Relaxed structures from a DFT study of N on As's site at the As core of the 30° Shockley partial in BAs (F-43m)

They can include metastable forms and reference structures, such as a clean host or a free molecule. Learned potentials proposed many of the starting structures, and made any amorphous part.

The defect in the dipole's cell (As287B288N), relaxed in r2SCAN:
576
Lattice="18.0959 -16.6167 0.8433 17.1672 16.6167 -0.6945 0 0 13.5337" pbc="T T T"
As 10.555 7.945 -0.268
B 12.526 8.632 -0.169
B 24.258 8.661 -0.212
B 14.55 3.091 -0.06
As 14.512 5.166 -0.115
As 20.396 5.182 -0.094
B 16.472 5.859 -0.093
B 22.336 5.884 -0.139
As 16.46 7.934 -0.106
As 22.319 7.95 -0.147
B 18.418 8.626 -0.101
As 12.547 10.718 -0.148
As 18.431 10.698 -0.078
B 14.523 11.397 -0.087
B 20.385 11.392 -0.096
As 18.502 2.414 -0.023
B 20.44 3.112 -0.048
As 14.576 13.474 -0.018
As 20.42 13.462 -0.036
B 16.55 14.167 0.005
B 12.674 0.32 0.075
B 22.655 -2.407 0.223
As 10.716 -0.409 0.152
B 10.911 -2.454 0.275
As 24.712 -5.855 0.38
B 9.012 -5.187 0.398
As 8.982 -3.105 0.396
As 26.689 -3.018 0.422
As 7.086 -5.904 0.5
B 26.684 -5.131 0.471
B 5.199 -2.471 0.62
As 5.407 -0.396 0.706
B 28.711 -2.373 0.774
B 3.459 0.333 0.79
As 34.781 -0.355 0.968
B 32.864 0.354 1.018
As 3.581 2.417 0.999
B 5.586 3.065 1.064
As 5.613 5.162 1.147
As 28.859 -0.294 1.156
B 29.116 3.188 1.296
As 29.139 5.239 1.324
B 7.586 5.851 1.318
B 25.251 5.919 1.441
As 25.238 7.968 1.446
B 9.567 8.658 1.389
As 9.619 2.351 1.507
As 27.182 2.524 1.488
As 11.554 5.161 1.496
As 23.319 5.198 1.54
As 13.513 7.941 1.539
As 21.431 2.422 1.645
B 11.586 3.077 1.567
B 23.358 3.13 1.582
As 17.464 5.173 1.608
B 13.521 5.859 1.558
B 19.412 5.864 1.598
As 19.393 7.932 1.587
B 15.48 8.627 1.581
B 21.34 8.623 1.558
As 15.495 10.705 1.606
As 21.34 10.684 1.58
B 17.46 11.394 1.623
B 15.662 0.337 1.748
B 21.528 0.35 1.727
As 15.563 2.409 1.654
B 17.51 3.101 1.655
As 17.503 13.47 1.686
B 19.462 14.163 1.674
B 17.758 -13.475 1.844
As 13.728 -0.364 1.769
As 19.592 -0.349 1.758
As 25.399 -0.294 1.752
As 15.799 -14.172 1.856
As 17.803 -11.403 1.908
B 19.766 -10.716 1.925
B 15.867 -7.945 1.946
As 15.849 -5.876 1.933
B 17.796 -5.186 1.922
As 11.91 -3.146 1.942
As 17.747 -3.114 1.87
B 13.832 -2.433 1.878
B 19.694 -2.422 1.868
B 9.785 0.293 1.874
B 13.916 -10.696 1.959
As 13.919 -8.633 1.976
As 19.783 -8.64 1.951
B 21.748 -7.955 1.993
As 21.739 -5.874 1.975
B 11.945 -5.208 1.985
B 23.702 -5.173 2.036
As 23.667 -3.093 1.965
B 25.621 -2.357 2.022
As 25.696 -8.665 2.14
B 10.02 -7.965 2.058
As 10.008 -5.911 2.055
As 27.679 -5.856 2.207
B 6.114 -5.254 2.224
B 8.044 -2.552 2.177
B 27.169 0.572 2.175
As 6.118 -3.206 2.274
B 29.665 -5.194 2.375
As 29.709 -3.112 2.451
B 31.713 -2.439 2.525
As 2.425 -0.361 2.474
B 0.493 0.348 2.53
B 6.241 0.326 2.483
As 8.038 -0.557 2.561
As 31.911 -0.354 2.695
B 30.031 0.352 2.78
As 6.537 2.386 2.789
As 30.084 2.456 2.93
B 28.166 5.933 3.034
B 8.57 3.032 3.101
B 26.208 3.29 3.139
As 8.574 5.138 3.061
As 26.206 5.295 3.132
As 10.553 7.95 3.117
B 10.551 5.852 3.152
B 22.34 5.873 3.245
As 22.319 7.934 3.236
B 12.527 8.637 3.216
B 24.265 8.622 3.172
As 12.544 10.723 3.239
As 12.624 2.401 3.299
As 24.324 2.46 3.278
B 14.572 3.103 3.325
B 20.445 3.106 3.335
As 14.523 5.176 3.268
As 20.398 5.176 3.289
B 16.478 5.864 3.291
As 16.462 7.937 3.278
B 18.418 8.625 3.282
As 18.426 10.697 3.306
B 14.522 11.4 3.301
B 20.377 11.384 3.287
As 20.405 13.455 3.343
B 18.602 0.341 3.442
B 24.361 0.37 3.39
As 18.507 2.412 3.36
As 14.569 13.477 3.374
B 16.545 14.168 3.395
As 18.716 -14.179 3.521
B 20.695 -13.486 3.541
B 16.758 -2.424 3.55
As 10.897 -0.386 3.533
As 16.663 -0.352 3.459
As 22.474 -0.336 3.458
B 12.791 0.33 3.459
B 14.853 -13.464 3.574
As 14.883 -11.394 3.63
As 20.742 -11.412 3.614
B 16.834 -10.708 3.61
As 16.844 -8.636 3.634
B 18.799 -7.949 3.638
As 18.784 -5.875 3.624
B 14.866 -5.189 3.624
B 20.74 -5.187 3.646
As 14.822 -3.12 3.575
As 20.692 -3.114 3.588
B 10.938 -2.472 3.639
B 22.64 -2.407 3.61
B 22.721 -10.741 3.674
As 22.738 -8.65 3.698
As 10.999 -8.635 3.741
B 12.944 -7.947 3.68
As 12.927 -5.888 3.669
B 24.709 -7.954 3.797
As 24.713 -5.856 3.762
B 9.053 -5.301 3.786
As 9.05 -3.28 3.784
As 26.704 -3.032 3.799
As 7.094 -5.944 3.883
B 26.69 -5.138 3.852
B 5.176 -2.471 3.993
B 27.23 0.567 4.001
B 28.738 -2.39 4.136
As 5.229 -0.371 4.127
B 3.349 0.35 4.208
As 34.773 -0.355 4.374
As 28.99 -0.317 4.419
B 32.843 0.352 4.428
As 3.553 2.432 4.392
B 5.558 3.108 4.469
As 5.599 5.185 4.543
B 29.135 3.199 4.646
As 27.214 2.517 4.719
As 29.144 5.246 4.698
B 7.582 5.855 4.704
B 9.566 8.662 4.776
As 9.648 2.363 4.881
B 11.608 3.09 4.947
As 11.563 5.169 4.878
As 23.317 5.197 4.934
B 13.527 5.864 4.941
B 25.249 5.917 4.858
As 13.516 7.943 4.922
As 25.239 7.963 4.857
B 21.342 8.622 4.939
As 25.524 -0.279 5.013
As 15.573 2.412 5.042
As 21.426 2.422 5.038
B 17.516 3.104 5.041
B 23.352 3.131 4.975
As 17.467 5.175 4.992
B 19.414 5.865 4.981
As 19.395 7.933 4.969
B 15.482 8.628 4.965
As 15.497 10.703 4.99
As 21.342 10.684 4.958
B 17.459 11.391 5.008
B 15.684 0.34 5.144
B 21.507 0.348 5.136
As 17.504 13.465 5.071
B 19.46 14.161 5.059
As 15.793 -14.173 5.246
B 17.754 -13.477 5.232
As 8.094 -0.567 5.185
As 13.763 -0.361 5.172
As 19.581 -0.35 5.162
B 9.909 0.313 5.194
As 17.802 -11.403 5.293
B 13.92 -10.693 5.339
B 19.766 -10.716 5.309
As 19.783 -8.639 5.334
B 15.868 -7.944 5.331
As 15.849 -5.876 5.319
B 17.796 -5.186 5.307
As 11.919 -3.145 5.327
As 17.747 -3.114 5.257
As 23.679 -3.081 5.344
B 13.843 -2.434 5.264
B 19.691 -2.422 5.256
As 13.921 -8.632 5.361
B 21.749 -7.953 5.376
As 21.743 -5.871 5.357
B 11.949 -5.213 5.371
B 23.708 -5.167 5.417
B 25.646 -2.344 5.385
As 25.695 -8.662 5.524
B 10.026 -7.983 5.462
As 10.021 -5.941 5.464
B 8.073 -2.579 5.47
As 27.676 -5.853 5.595
B 6.119 -5.253 5.595
As 6.13 -3.201 5.633
B 29.659 -5.187 5.766
As 29.697 -3.101 5.847
B 6.331 0.312 5.799
B 31.695 -2.432 5.917
As 2.4 -0.364 5.882
B 0.491 0.35 5.932
As 31.82 -0.34 6.11
B 29.864 0.386 6.2
As 6.557 2.38 6.155
As 30.036 2.47 6.32
As 8.577 5.138 6.439
B 28.175 5.914 6.424
B 8.58 3.031 6.476
B 26.269 3.12 6.513
As 26.241 5.204 6.512
B 10.553 5.852 6.534
As 10.554 7.949 6.5
B 22.335 5.88 6.63
As 22.318 7.942 6.62
B 12.528 8.635 6.598
B 24.259 8.647 6.555
As 12.547 10.719 6.62
B 24.509 0.382 6.74
As 12.621 2.402 6.686
As 18.503 2.413 6.748
As 24.347 2.442 6.655
B 14.571 3.103 6.711
B 20.44 3.11 6.721
As 14.523 5.176 6.653
As 20.395 5.18 6.675
B 16.479 5.865 6.675
As 16.463 7.938 6.662
B 18.42 8.626 6.666
As 18.429 10.698 6.69
B 14.524 11.398 6.682
B 20.383 11.386 6.669
As 20.418 13.458 6.724
As 22.554 -0.337 6.82
B 12.771 0.33 6.846
B 18.587 0.341 6.836
As 14.574 13.475 6.752
B 16.548 14.168 6.776
As 18.715 -14.177 6.91
B 20.686 -13.479 6.934
B 16.756 -2.425 6.937
As 10.864 -0.385 6.904
As 16.657 -0.353 6.858
B 14.832 -13.47 6.963
As 14.875 -11.397 7.016
As 20.739 -11.407 7.003
B 16.831 -10.711 6.996
As 16.843 -8.637 7.019
B 18.8 -7.95 7.023
As 18.786 -5.875 7.009
B 14.865 -5.19 7.011
B 20.743 -5.186 7.03
As 14.821 -3.12 6.964
As 20.699 -3.11 6.97
B 10.935 -2.459 7.015
B 22.654 -2.408 6.991
B 22.714 -10.727 7.065
As 10.998 -8.647 7.138
As 22.736 -8.643 7.086
B 12.943 -7.952 7.066
As 12.925 -5.889 7.058
As 24.711 -5.854 7.147
As 9.035 -3.211 7.149
B 24.708 -7.952 7.181
B 9.041 -5.255 7.163
B 26.684 -5.131 7.239
As 26.689 -3.017 7.189
As 7.091 -5.924 7.264
B 5.202 -2.478 7.368
B 28.711 -2.373 7.541
As 5.327 -0.39 7.487
B 3.403 0.342 7.577
As 34.78 -0.356 7.749
B 32.863 0.353 7.795
As 3.563 2.425 7.769
B 5.561 3.096 7.841
As 28.86 -0.294 7.924
As 5.602 5.179 7.921
B 29.117 3.189 8.066
As 29.139 5.24 8.096
B 7.583 5.85 8.086
B 25.251 5.922 8.212
As 25.238 7.973 8.22
B 9.567 8.658 8.158
As 9.627 2.365 8.261
As 27.182 2.525 8.256
B 11.592 3.083 8.331
As 11.557 5.164 8.262
As 23.32 5.2 8.309
B 13.522 5.862 8.325
As 13.514 7.942 8.307
B 15.481 8.629 8.35
B 21.342 8.624 8.324
As 21.344 10.686 8.344
As 15.563 2.409 8.43
As 21.431 2.423 8.414
B 17.511 3.102 8.427
B 23.358 3.132 8.351
As 17.464 5.173 8.378
B 19.413 5.865 8.366
As 19.395 7.934 8.355
As 15.497 10.706 8.375
B 17.462 11.395 8.392
B 19.47 14.164 8.441
As 19.593 -0.349 8.53
As 25.399 -0.293 8.519
B 9.838 0.314 8.539
B 15.659 0.338 8.537
B 21.528 0.35 8.497
As 17.509 13.471 8.454
As 15.798 -14.172 8.627
B 17.757 -13.475 8.617
As 17.748 -3.113 8.642
B 13.832 -2.432 8.647
B 19.694 -2.422 8.638
As 13.723 -0.363 8.57
As 17.803 -11.403 8.678
B 13.917 -10.695 8.728
B 19.767 -10.717 8.697
As 13.919 -8.632 8.747
As 19.783 -8.64 8.721
B 15.867 -7.944 8.716
As 15.848 -5.875 8.704
As 21.739 -5.875 8.744
B 17.796 -5.185 8.692
As 11.909 -3.137 8.709
As 23.667 -3.093 8.733
As 8.049 -0.553 8.731
B 10.016 -7.953 8.846
B 21.748 -7.956 8.764
B 11.942 -5.201 8.754
B 23.701 -5.174 8.804
B 25.621 -2.357 8.789
As 25.696 -8.665 8.906
As 10.003 -5.892 8.855
B 8.055 -2.545 8.857
B 27.169 0.572 8.942
As 27.679 -5.857 8.976
B 6.12 -5.251 8.981
As 6.131 -3.206 9.023
B 29.665 -5.194 9.144
As 29.709 -3.113 9.219
B 6.331 0.325 9.233
B 31.713 -2.44 9.294
As 2.443 -0.362 9.27
B 0.505 0.346 9.318
As 31.909 -0.354 9.467
B 30.03 0.351 9.549
As 6.545 2.383 9.536
As 30.085 2.455 9.698
As 8.571 5.129 9.825
B 28.165 5.939 9.807
B 8.553 3.019 9.862
B 26.209 3.292 9.907
As 26.206 5.299 9.901
B 10.544 5.842 9.918
As 10.551 7.944 9.886
B 24.266 8.643 9.942
As 24.325 2.462 10.046
As 14.513 5.167 10.037
B 22.342 5.881 10.013
As 16.461 7.935 10.046
As 22.323 7.946 10.004
B 12.524 8.633 9.984
B 18.418 8.626 10.05
As 12.544 10.721 10.007
As 12.593 2.384 10.072
As 18.507 2.414 10.13
B 14.552 3.092 10.096
B 20.446 3.109 10.103
As 20.4 5.18 10.057
B 16.472 5.86 10.059
As 18.432 10.699 10.073
B 14.522 11.399 10.069
B 20.385 11.392 10.052
As 14.572 13.476 10.142
As 20.424 13.46 10.105
As 16.657 -0.351 10.238
As 22.476 -0.336 10.226
B 12.691 0.319 10.247
B 18.599 0.342 10.215
B 24.362 0.37 10.158
B 16.55 14.168 10.164
As 18.721 -14.18 10.296
B 14.853 -13.464 10.344
B 20.701 -13.491 10.321
As 14.813 -3.116 10.348
B 16.752 -2.423 10.32
As 10.729 -0.4 10.334
As 14.884 -11.394 10.399
As 20.745 -11.415 10.388
B 16.835 -10.708 10.38
As 16.845 -8.636 10.402
B 12.941 -7.94 10.45
B 18.8 -7.949 10.407
As 12.921 -5.877 10.44
As 18.785 -5.876 10.393
B 14.863 -5.185 10.395
B 20.74 -5.187 10.414
As 20.694 -3.114 10.356
B 10.913 -2.455 10.385
B 22.641 -2.407 10.378
B 22.723 -10.745 10.455
As 22.74 -8.653 10.473
As 10.995 -8.625 10.518
As 24.714 -5.858 10.53
B 24.71 -7.956 10.566
B 9.02 -5.197 10.576
B 26.69 -5.139 10.62
As 8.996 -3.123 10.584
As 26.703 -3.032 10.566
As 7.094 -5.914 10.655
B 5.201 -2.469 10.743
B 27.23 0.567 10.767
B 28.737 -2.391 10.903
As 5.388 -0.404 10.907
B 3.46 0.332 10.988
As 34.776 -0.355 11.148
As 28.988 -0.318 11.186
B 32.845 0.351 11.198
As 3.583 2.417 11.163
B 5.589 3.064 11.25
As 5.613 5.159 11.32
B 29.135 3.197 11.412
As 27.214 2.517 11.485
As 29.145 5.244 11.463
B 7.587 5.848 11.473
B 9.566 8.659 11.543
As 11.528 5.125 11.646
B 25.249 5.925 11.625
As 25.236 7.976 11.624
As 9.533 2.258 11.651
B 11.539 3.015 11.714
B 23.353 3.134 11.741
As 23.318 5.202 11.701
B 13.504 5.838 11.707
B 19.416 5.871 11.747
As 13.505 7.927 11.689
As 19.4 7.944 11.736
B 15.475 8.619 11.732
B 21.352 8.643 11.706
As 21.361 10.718 11.727
As 25.524 -0.279 11.78
As 15.559 2.409 11.808
As 21.427 2.423 11.805
B 17.51 3.102 11.808
As 17.465 5.176 11.758
As 15.496 10.698 11.757
B 17.461 11.39 11.774
As 17.513 13.465 11.836
B 19.475 14.16 11.825
As 13.702 -0.362 11.944
As 19.584 -0.349 11.928
B 15.649 0.338 11.911
B 21.51 0.35 11.903
As 15.795 -14.173 12.015
B 17.758 -13.477 12.003
As 17.746 -3.114 12.024
B 13.818 -2.43 12.032
B 19.691 -2.422 12.023
B 9.412 0.102 12.03
As 17.803 -11.404 12.062
B 13.919 -10.692 12.105
B 19.768 -10.718 12.079
As 13.921 -8.63 12.127
As 19.784 -8.64 12.102
B 21.75 -7.954 12.146
B 15.867 -7.943 12.097
As 15.848 -5.874 12.085
As 21.744 -5.871 12.125
B 11.935 -5.194 12.14
B 17.796 -5.185 12.074
As 11.886 -3.128 12.097
As 23.681 -3.082 12.11
B 10.014 -7.95 12.23
As 9.998 -5.89 12.235
B 23.709 -5.168 12.185
B 25.646 -2.345 12.152
As 25.696 -8.667 12.291
B 8.042 -2.144 12.283
N 8.059 -0.592 12.279
As 27.676 -5.855 12.362
B 6.148 -5.192 12.365
As 6.163 -3.111 12.413
B 29.659 -5.188 12.532
B 6.723 0.117 12.54
As 29.697 -3.102 12.613
As 2.442 -0.366 12.641
B 31.695 -2.433 12.683
B 0.52 0.347 12.691
As 31.816 -0.34 12.876
As 6.628 2.295 12.924
B 29.862 0.385 12.966
As 30.035 2.468 13.086
B 8.575 3.043 13.249
As 8.582 5.137 13.211
B 28.175 5.914 13.183
B 26.269 3.12 13.278
As 26.241 5.204 13.275
B 10.549 5.848 13.302
As 12.589 2.384 13.449
As 24.347 2.442 13.421
B 24.511 0.382 13.506
As 16.653 -0.352 13.612
As 22.555 -0.337 13.586
B 18.586 0.341 13.594
As 18.727 -14.179 13.675
B 14.831 -13.47 13.728
B 20.703 -13.487 13.699
As 14.813 -3.12 13.726
As 20.7 -3.109 13.736
B 16.751 -2.424 13.7
As 14.875 -11.397 13.782
As 20.746 -11.413 13.769
B 16.831 -10.71 13.761
B 22.722 -10.737 13.832
As 16.843 -8.637 13.784
B 12.941 -7.949 13.829
B 18.8 -7.949 13.788
As 12.922 -5.885 13.818
As 18.786 -5.874 13.774
B 14.863 -5.189 13.774
B 20.744 -5.185 13.795
As 10.997 -8.646 13.891
As 22.739 -8.649 13.852
B 24.709 -7.954 13.948
